Calculations on F7 Pb1 Sb1 [P1̄, #2] with DFT-r2SCAN yield a bulk modulus K of 28 GPa. Calculations on S2 Th1 [P3̄m1, #164] with r2SCAN+D4 yield a rigidity modulus of 14 GPa and a tensile modulus of 35 GPa. With DFT-r2SCAN, we obtain for As8 Co1 Fe3 [P2/m, #10] a rigidity modulus of 112 GPa and a tensile modulus of 261 GPa. Calculations on W10FeAl [P3m1] with DFT-r2SCAN yield a bulk modulus K of 276 GPa. With DFT-HSE06, we obtain for Ba3 I3 Li1 Si1 Te4 [P6₃, #173] a calculated band-gap energy of 2.56 eV. With DFT-r2SCAN, we obtain for S1 Sb1 Ta4 [Pmma, #51] a volume of 20.6 Å^3/atom. Calculations on Ca1 In1 Li1 Mg1 Te4 [I4̄, #82] with r2SCAN+rVV10 yield a volume of 35.8 Å^3/atom. With r2SCAN+rVV10, we obtain for B2 Cs1 In1 N2 [R3̄m, #166] a maximum local magnetic moment of 0.08 Bohr magnetons, a saturation magnetisation μ_0M_s of 0.01 T, a magnitude of the spin polarization at the Fermi level of 14 % and a min(E_non-FM) − E_FM of 14 meV per magnetic atom. Calculations on In3 Sb1 Te2 [P3̄m1, #164] with r2SCAN+rVV10 yield a weighted surface energy γ̄ (Wulff shape) of 0.45 J/m², an equilibrium crystal shape (ECS) flatness of 1.03, an elongation of the equilibrium crystal habit of 1 and an energy of formation for a particle 5 nanometres in size of -0.193 eV atom⁻¹. Calculations on NaSnP [R3m] (scheme: MBD-FI, parts: layers) with HSE06 without dispersion (on r2SCAN+rVV10's structures) yield an exfoliation energy (HSE06, no vdW correction) of 60.2 meV/Å^2. Calculations on B6 Er1 Ho1 Ta1 (112̄0) [P6̄m2, #187] with r2SCAN+rVV10 yield a γ_surf of 2.86 J/m². When U3Cu3Sn4 (I-43d) is measured, the band gap is 0 eV (Y3Au3Sb4 type, a metal, no gap). With DFT-r2SCAN, we obtain for U3Cu3Sn4 [I-43d] a calculated band-gap energy of 0.00 eV.